Calculated properties

We ran r2SCAN on r2SCAN+rVV10 geometries on a C atom (in C3H9Si; bonded to 3 H and Si; one of 3 alike) of reacted SiHMe3 (split into C3H9Si (on N) and H (on Si)) on amorphous Si<sub>3</sub>N<sub>4</sub> with NH<sub>2</sub> and NH surface densities of 4.3 and 4.3 nm⁻², respectively (coverage = 0.86/nm2) (remark: one small patch, and a learned potential made the glass; the surface is metastable, as it has a lower form; other products may be lower) and found that its Q<sub>Bader</sub> of C (ground state) is -0.70 e, its Q<sub>Bader</sub> of C (final state, incl. core-hole charge) is -1.41 e, its ΔN<sub>Bader</sub> of the adsorbate (core-hole state minus ground state, overestimates charge transfer) is 0.09 and its range of initial-state C 1s core-level shifts among like atoms (max − min) is 0.19 eV.
When a C atom (in C4F6; bonded to 2 F and C, and to C of the surface) of reacted hexafluorobutadiene (turned into C5H3F6 (with CH3 from the slab, on Si)) on α-cristobalite SiO2(101) with 2.4 OSiMe3 and 2.4 OH per nm² (coverage 0.61 per nm²) is calculated with r2SCAN on r2SCAN+rVV10 geometries (remark: one of several forms of this termination; other products may be lower), the Q<sub>Bader</sub> of C (ground state) is 1.09 e, the Q<sub>Bader</sub> of C (final state, incl. core-hole charge) is 0.16 e and the ΔN<sub>Bader</sub> of the adsorbate (core-hole state minus ground state, overestimates charge transfer) is 0.63.
We ran r2SCAN on r2SCAN+rVV10 geometries on a C atom (in C9H24NO3Si, which has no bond to the surface; bonded to 2 H, O and C; 3.9 Å above the adsorbate-free surface's top heavy atom) of reacted (3-aminopropyl)triethoxysilane (turned into C9H24NO3Si (with H from the slab, with no bond to the surface)) on H-covered Ru(0001) (θ = 1 ML, fcc sites) (coverage = 0.63/nm2) (remark: other products may be lower; the hole is probably overscreened in this small cell) and found that its Q<sub>Bader</sub> of C (final state, incl. core-hole charge) is -0.59 e and its ΔN<sub>Bader</sub> of the adsorbate (core-hole state minus ground state, overestimates charge transfer) is 0.21.
We ran r2SCAN on r2SCAN+rVV10 geometries on a C atom (bonded to O and Mo; one of 3 alike) of intact adsorbed Mo(CO)6 on bare (110)-oriented tungsten surface (coverage = 0.88/nm2) (remark: at best metastable, as a reacted form is lower) and found that its Q<sub>Bader</sub> of C (ground state) is 0.94 e, its Q<sub>Bader</sub> of C (final state, incl. core-hole charge) is 0.30 e and its ΔN<sub>Bader</sub> of the adsorbate (core-hole state minus ground state, overestimates charge transfer) is 0.97.
When a C atom (in C2H6N; bonded to 3 H and N; one of 2 alike) of the adsorbed product of the step SiMe2(NMe2)2 → SiMe2(NMe2)* + NMe2* on TiN(100) (clean surface) (coverage = 0.86/nm2) is calculated with r2SCAN on r2SCAN+rVV10 geometries (remark: the product may have lower forms; the hole is probably overscreened in this small cell), the Q<sub>Bader</sub> of C (final state, incl. core-hole charge) is -0.75 e and the ΔN<sub>Bader</sub> of the adsorbate (core-hole state minus ground state, overestimates charge transfer) is 0.55.
We ran r2SCAN on r2SCAN+rVV10 geometries on a C atom (bonded to 3 H and O) of intact adsorbed MeOH on uncovered, distorted (100) face of TaN in its cubic phase (coverage = 0.65/nm2) (remark: the thin slab distorts; the surface is metastable, as it has a lower form) and found that its Q<sub>Bader</sub> of C (ground state) is 0.42 e, its Q<sub>Bader</sub> of C (final state, incl. core-hole charge) is -0.69 e and its ΔN<sub>Bader</sub> of the adsorbate (core-hole state minus ground state, overestimates charge transfer) is 0.51.
When a C atom (in C10H24MoN3; bonded to N and 3 C; one of 2 alike) of the adsorbed product of the step Si-H* + Mo(NtBu)2(NMe2)2 → Si-Mo(NtBu)2(NMe2)* + HNMe2 on Si(100)-(2×1), with one H on each dimer atom (coverage 0.85 per nm²) is calculated with r2SCAN on r2SCAN+rVV10 geometries (remark: the product may have lower forms), the Q<sub>Bader</sub> of C (ground state) is 0.45 e, the Q<sub>Bader</sub> of C (final state, incl. core-hole charge) is -0.68 e, the ΔN<sub>Bader</sub> of the adsorbate (core-hole state minus ground state, overestimates charge transfer) is 0.23 and the range of initial-state C 1s core-level shifts among like atoms (max − min) is 0.12 eV.
We ran r2SCAN on r2SCAN+rVV10 geometries on a C atom (bonded to 3 H and C; one of 12 alike) of gaseous tetrakis(tert-butoxo)hafnium (Hf(OtBu)4) (isolated molecule) and found that its Q<sub>Bader</sub> of C (ground state) is 0.02 e and its Q<sub>Bader</sub> of C (final state, incl. core-hole charge) is -1.09 e.
We ran r2SCAN on r2SCAN+rVV10 geometries on a C atom (in C6H5CoO; bonded to H, 2 C and Co; one of 5 alike) of reacted CoCp(CO)2 (split into C6H5CoO (on Ir) and CO (on Ir)) on Ir(111)-(2×2)-O (θ = 1/4, fcc sites) (coverage = 0.98/nm2) (remark: other products may be lower) and found that its Q<sub>Bader</sub> of C (ground state) is -0.11 e, its Q<sub>Bader</sub> of C (final state, incl. core-hole charge) is -1.24 e, its ΔN<sub>Bader</sub> of the adsorbate (core-hole state minus ground state, overestimates charge transfer) is 0.85 and its range of initial-state C 1s core-level shifts among like atoms (max − min) is 0.14 eV.
We ran r2SCAN on r2SCAN+rVV10 geometries on a C atom (in C4H10Al; bonded to 3 H and C; C-C 1.54 Å) of reacted AlEt3 (split into C4H10Al (on O) and C2H5 (on Ga)) on amorphous InGaZnO4 with 6.9 OH per nm² (coverage 0.86 per nm²) (remark: one small patch, and a learned potential made the glass; the surface is metastable, as it has a lower form; other products may be lower) and found that its Q<sub>Bader</sub> of C (ground state) is -0.01 e, its Q<sub>Bader</sub> of C (final state, incl. core-hole charge) is -1.08 e and its ΔN<sub>Bader</sub> of the adsorbate (core-hole state minus ground state, overestimates charge transfer) is 0.12.
When a C atom (bonded to 3 H and N; one of 6 alike) of intact adsorbed SiH(NMe2)3 on bare NiAl(110) (coverage 1.08 per nm²) is calculated with r2SCAN on r2SCAN+rVV10 geometries (remark: at best metastable, as a reacted form is lower; the hole is probably overscreened in this small cell), the Q<sub>Bader</sub> of C (final state, incl. core-hole charge) is -0.82 e and the ΔN<sub>Bader</sub> of the adsorbate (core-hole state minus ground state, overestimates charge transfer) is 0.41.
We ran r2SCAN on r2SCAN+rVV10 geometries on a C atom (bonded to H, 2 C and Ti; one of 5 alike) of gaseous (cyclopentadienyl)tris(dimethylamido)titanium (TiCp(NMe2)3) (isolated molecule) and found that its Q<sub>Bader</sub> of C (ground state) is -0.21 e, its Q<sub>Bader</sub> of C (final state, incl. core-hole charge) is -1.30 e and its range of initial-state C 1s core-level shifts among like atoms (max − min) is 0.07 eV.
We ran r2SCAN on r2SCAN+rVV10 geometries on a C atom (bonded to H and 2 C) of intact adsorbed acetylacetone (enol) on bare (111)-oriented copper surface (coverage = 1.14/nm2) and found that its Q<sub>Bader</sub> of C (ground state) is 0.10 e, its Q<sub>Bader</sub> of C (final state, incl. core-hole charge) is -1.28 e and its ΔN<sub>Bader</sub> of the adsorbate (core-hole state minus ground state, overestimates charge transfer) is 0.70.
We ran r2SCAN on r2SCAN+rVV10 geometries on a C atom (bonded to H, O and 2 C; one of 3 alike) of gaseous triisopropoxoaluminium (Al(OiPr)3) (gas phase, single molecule) and found that its Q<sub>Bader</sub> of C (ground state) is 0.60 e and its Q<sub>Bader</sub> of C (final state, incl. core-hole charge) is -0.53 e.
When C_Ga at the (111) intrinsic stacking fault in cubic gallium monoarsenide (GaAs) (F-43m) (net charge +1 e) is calculated with r2SCAN (VASP), the Bader charge of C at the site nearest the fault plane is -0.8 e, the distance from C on the site closest to the fault plane to its nearest As neighbor is 2.107 Å, the off-site shift Δr(C) at the site closest to the fault is 0.03 Å, the Bader charge of C far from the fault is -0.8 e, the d<sub>min</sub>(C–As) far from the fault is 2.115 Å and the off-center displacement of C far from the fault is 0.00 Å.
When a C atom (bonded to 3 H and C; one of 3 alike) of intact adsorbed tBuCOOH on hydroxylated monoclinic HfO2(-111), with 2.3 terminal OH and 2.3 bridging OH per nm² (coverage 0.76 per nm²) is calculated with r2SCAN on r2SCAN+rVV10 geometries (remark: at best metastable, as a reacted form is lower), the Q<sub>Bader</sub> of C (ground state) is -0.03 e, the Q<sub>Bader</sub> of C (final state, incl. core-hole charge) is -1.09 e, the ΔN<sub>Bader</sub> of the adsorbate (core-hole state minus ground state, overestimates charge transfer) is 0.09 and the range of initial-state C 1s core-level shifts among like atoms (max − min) is 0.17 eV.
When a C atom (bonded to 3 H and C; one of 6 alike) of gaseous tris(acetylacetonato)gallium (Ga(acac)3) (gas phase, single molecule) is calculated with r2SCAN on r2SCAN+rVV10 geometries, the Q<sub>Bader</sub> of C (ground state) is 0.17 e and the Q<sub>Bader</sub> of C (final state, incl. core-hole charge) is -1.15 e.
We ran r2SCAN on r2SCAN+rVV10 geometries on a C atom (in C8H10O2Ru; bonded to O and Ru; one of 2 alike) of the adsorbed product of the step Ru(dmbd)(CO)3 → Ru(dmbd)(CO)2* + CO* (dmbd = 2,3-dimethylbutadiene) on bare (111)-oriented aluminum surface (coverage = 0.91/nm2) (remark: the product may have lower forms) and found that its Q<sub>Bader</sub> of C (ground state) is 0.86 e, its Q<sub>Bader</sub> of C (final state, incl. core-hole charge) is 0.18 e and its ΔN<sub>Bader</sub> of the adsorbate (core-hole state minus ground state, overestimates charge transfer) is 0.92.
When an Al<sub>Si</sub> center in 4H-carborundum (4H polytype, charge -1, on the Si site with 4 C at 1.89 to 1.90 Å, atom: C with 3 Si at 1.85 Å and 1 Al at 1.97 Å, 2.0 Å from the defect) is calculated with r²SCAN, the QTAIM atomic charge of C in the ground state is -2.79 e and the shift in the QTAIM atomic charge of C from its value in the defect-free crystal is -0.06 e.
We ran r2SCAN on r2SCAN+rVV10 geometries on a C atom (in C3H9OSi; bonded to 3 H and Si; one of 3 alike) of reacted SiMe3(OMe) (split into C3H9OSi (on Al and Ru) and CH3 (on Al and Ru)) on RuAl(110) (clean surface) (coverage = 1.00/nm2) (remark: other products may be lower) and found that its Q<sub>Bader</sub> of C (ground state) is -0.78 e and its range of initial-state C 1s core-level shifts among like atoms (max − min) is 0.09 eV.
We ran r2SCAN on r2SCAN+rVV10 geometries on a C atom (in CH3In; bonded to 3 H and In) of reacted InMe3 (split into CH3In (on Mo) and 2 × CH3 (on Mo)) on bare (110)-oriented molybdenum surface (coverage = 0.89/nm2) (remark: other products may be lower) and found that its Q<sub>Bader</sub> of C (ground state) is -0.36 e.
We ran r2SCAN on r2SCAN+rVV10 geometries on a C atom (in a molecule with no bond to the surface; bonded to H and 2 O) of intact adsorbed HCOOH on hydroxylated (0001) surface of α-Al<sub>2</sub>O<sub>3</sub> with a bridging OH density of 15.3 nm⁻² (coverage = 0.73/nm2) and found that its Q<sub>Bader</sub> of C (ground state) is 1.66 e.
We ran r2SCAN on r2SCAN+rVV10 geometries on a C atom (in C5H7O2; bonded to O and 2 C; one of 2 alike) of reacted acetylacetone (enol) (split into C5H7O2 (on Zn) and H (on O)) on hydroxylated wurtzite ZnO(0001), with 5.6 bridging OH per nm² (coverage 0.92 per nm²) (remark: the slab has an unscreened polarization field; other products may be lower) and found that its Q<sub>Bader</sub> of C (ground state) is 0.74 e.
We ran r²SCAN on C bound to the Ni vacancy in trigonal Al<sub>3</sub>Ni<sub>2</sub> (P-3m1) (C in 4-fold Al coordination) and found that its C Bader charge is -2.64 e and its carbon atomic volume V from Bader partitioning is 19.7 Å3.
When a C atom (in C3H9Si; bonded to 3 H and Si; one of 3 alike) of the adsorbed product of the step O-H* + SiMe3(NMe2) → O-SiMe3* + HNMe2 on Si<sub>0.5</sub>Ge<sub>0.5</sub>(100) with Si–OH and Ge–H on every dimer, alternating sides along the dimer row (coverage = 0.82/nm2) is calculated with r2SCAN on r2SCAN+rVV10 geometries (remark: one random arrangement of the alloy; the product may have lower forms), the Q<sub>Bader</sub> of C (ground state) is -0.71 e, the Q<sub>Bader</sub> of C (final state, incl. core-hole charge) is -1.41 e, the ΔN<sub>Bader</sub> of the adsorbate (core-hole state minus ground state, overestimates charge transfer) is 0.12 and the range of initial-state C 1s core-level shifts among like atoms (max − min) is 0.26 eV.
We ran r2SCAN on r2SCAN+rVV10 geometries on a C atom (bonded to H, 2 C and Mg, and to Rh of the surface) of intact adsorbed MgCp2 on bare (111)-oriented rhodium surface (coverage = 1.01/nm2) (remark: partly dissociated, with a bond stretched by over 18%; at best metastable, as a reacted form is lower) and found that its Q<sub>Bader</sub> of C (ground state) is -0.20 e, its Q<sub>Bader</sub> of C (final state, incl. core-hole charge) is -1.25 e and its ΔN<sub>Bader</sub> of the adsorbate (core-hole state minus ground state, overestimates charge transfer) is 0.65.
When a C atom (bonded to 3 H and C; one of 2 alike) of gaseous methoxo(methyl)bis(methylcyclopentadienyl)hafnium (Hf(MeCp)2Me(OMe)) (gas phase, single molecule) is calculated with r2SCAN on r2SCAN+rVV10 geometries, the Q<sub>Bader</sub> of C (ground state) is 0.08 e, the Q<sub>Bader</sub> of C (final state, incl. core-hole charge) is -1.12 e and the range of initial-state C 1s core-level shifts among like atoms (max − min) is 0.09 eV.
We ran r2SCAN on r2SCAN+rVV10 geometries on a C atom (in C2H5S; bonded to 3 H and C) of reacted EtSH (split into C2H5S (on Co) and H (on Co)) on bare (0001)-oriented cobalt surface (coverage = 1.19/nm2) (remark: other products may be lower; the hole is probably overscreened in this small cell) and found that its Q<sub>Bader</sub> of C (final state, incl. core-hole charge) is -1.12 e and its ΔN<sub>Bader</sub> of the adsorbate (core-hole state minus ground state, overestimates charge transfer) is 0.48.
When a C atom (in CH3In; bonded to 3 H and In) of reacted InMe3 (split into CH3In (on Ga and N), CH3 (on N) and CH3 (on Ga)) on GaN(10-10) (clean surface) (coverage = 1.01/nm2) is calculated with r2SCAN on r2SCAN+rVV10 geometries (remark: other products may be lower), the Q<sub>Bader</sub> of C (ground state) is -0.38 e, the Q<sub>Bader</sub> of C (final state, incl. core-hole charge) is -1.22 e and the ΔN<sub>Bader</sub> of the adsorbate (core-hole state minus ground state, overestimates charge transfer) is 0.39.
We ran r2SCAN on r2SCAN+rVV10 geometries on a C atom (bonded to 3 H and C) of intact adsorbed EtSH on pristine C54 TiSi<sub>2</sub>(001) (coverage = 0.64/nm2) (remark: the thin slab distorts; the surface is metastable, as it has a lower form; the hole is probably overscreened in this small cell; a charge-transfer final state, so the main line may lie higher) and found that its Q<sub>Bader</sub> of C (final state, incl. core-hole charge) is -1.14 e and its ΔN<sub>Bader</sub> of the adsorbate (core-hole state minus ground state, overestimates charge transfer) is 0.55.